Computed values

According to CCSD(T) with measured sublimation enthalpies and rev-vdW-DF2's formation energy of the solid, the reaction Ta(CH3O)5(g) + 3 Al(CH3)3(g) → Al3Ta(s) + 3/2 CH3OH(g) + 7/2 CO(g) + 9 CH4(g) has a reaction enthalpy at 298 K of 0.82 eV.